low-density a-InGaZnO4 (ρ = 5.24 g/cm³), O atom (bonded to 3 In and 1 Zn; 3.45 Å from the defect) at interstitial H (charge -1; as a hydroxyl; nearest metals Ga at 2.6 Å, In at 2.7 Å, In at 2.7 Å, In at 2.9 Å and Zn at 3.0 Å) by r²SCAN (remark: such values missed their lab check; a learned potential made the glass; metals trap two of the electrons, and in HSE06 such forms are almost never as stable as charge +1; includes a lasting rearrangement of the glass) → ¹⁷O NMR quadrupolar coupling parameter C_Q -3.06 MHz, quadrupolar asymmetry parameter ηQ 0.78
amorphous In-Ga-Zn-O (In:Ga:Zn = 5:1:6), O atom (bonded to 1 In and 3 Zn at 1.93 to 2.17 Å), non-defective cell, melt-quench realization 3 by LAK on r²SCAN geometries (remark: such values missed their lab check; a learned potential made the glass) → ¹⁷O NMR quadrupolar coupling parameter C_Q -1.97 MHz